First-principles data

LAK run on InAl3P2Sb2 (R3m) finished: electron effective mass = 0.20 m₀
PBEsol run on CaCdC2O6 (R-3), +1% (10-10) biaxial strain finished: electron effective mass = 0.85 m₀
PBEsol run on ordered In0.5Al0.5P (F-43m) finished: electron effective mass = 0.27 m₀
PBE run on MgCd2Zn2O5 (C2/m), [100] axis strained uniaxially by -0.75% finished: electron effective mass = 0.16 m₀
r2SCAN run on LaYTa2O8 (P2) finished: electron effective mass = 1.73 m₀
PW91 run on In2GaAlO6 (R3) finished: electron effective mass = 0.21 m₀
LDA run on Ba2InSbSe5 (Cmc2_1), +1.5% (001) biaxial strain finished: electron effective mass = 0.18 m₀
r2SCAN run on Sc2GeSiO7 (Cm) finished: electron effective mass = 2.16 m₀
revPBE run on CsSnClI2 (Pmmm), [010] axis strained uniaxially by -0.5% finished: electron effective mass = 0.80 m₀
PBE run on Sr2PbTi3O9 (P4/mmm), under 8 GPa finished: electron effective mass = 0.60 m₀
LDA run on InScS3 (P6_3/mmc) finished: electron effective mass = 1.03 m₀
PBEsol run on PbCd2S3 (Cc), [010] axis strained uniaxially by -3.6% finished: electron effective mass = 0.61 m₀
rev-vdW-DF2 run on HfPtS4 (P2/m), (100) in-plane biaxial strain of +1.5%, no out-of-plane cell relaxation finished: electron effective mass = 0.43 m₀
PBEsol run on RbAlO2 (rubidium aluminate) (Fd-3m), in the unit cell of KAlO2 finished: electron effective mass = 0.38 m₀
AM05 run on TaVO5 (P1), in the unit cell of TaNbO5 (remark: doubtful) finished: electron effective mass = 4.63 m₀
r²SCAN+D3(BJ) run on Sn2SiGeO8 (Pmmm) finished: electron effective mass = 0.25 m₀
r2SCAN run on beta-tin(IV) nitride finished: electron effective mass = 0.11 m₀
PBE+D3(BJ) run on WMo3S8 (Pmm2), +1% biaxial strain in the (010) plane (remark: doubtful) finished: electron effective mass = 0.72 m₀
PBEsol run on Pb2TiSnO6 (Pmm2), +0.75% biaxial strain in the (001) plane finished: electron effective mass = 0.58 m₀
LDA run on HgCl (I4/mmm), +2% biaxial strain in the (100) plane finished: electron effective mass = 0.67 m₀
LDA (VWN) run on Zn2SnSiO6 (R3), +2.4% (0001) biaxial strain finished: electron effective mass = 0.24 m₀
PBE run on In3GaTe4, sheet, +1.5% biaxial strain in its plane finished: electron effective mass = 0.14 m₀
rVV10 run on YGa2InN4 (I-4m2) (remark: doubtful: the gap is so narrow that the bands may be inverted) finished: electron effective mass = 0.06 m₀
PBEsol run on LaBiIn2O6 (P-3m1), -1.6% (0001) biaxial strain finished: electron effective mass = 0.52 m₀
PBEsol run on ordered Sc0.5In0.5N (C2/m), (001) in-plane biaxial strain of +1.6%, no out-of-plane cell relaxation finished: electron effective mass = 0.14 m₀
vdW-DF2 run on NaIO2H2 (Cmcm) finished: electron effective mass = 0.73 m₀
PBEsol run on LiNbO2 (P63/mmc), -1% biaxial strain in the (11-20) plane finished: electron effective mass = 1.40 m₀
PBE run on ordered Sn0.1Si0.4Ge0.5 (I-4m2), -1.2% (001) biaxial strain (remark: doubtful) finished: electron effective mass = 0.25 m₀
PBE+D3(BJ) run on 4H-silicon carbide, [0001] axis strained uniaxially by +3% finished: electron effective mass = 0.35 m₀; vs experiment: unstrained SiC (4H, P63mc): electron mass 0.36 m_e (conductivity)
PBE run on YScAl2N4 (P2/m) (remark: doubtful) finished: electron effective mass = 0.35 m₀
PBE run on Na2LiGa3S3Se3 (P31c) finished: electron effective mass = 0.43 m₀
r2SCAN run on Ga2Al2AsSb3 (Pm) finished: electron effective mass = 0.10 m₀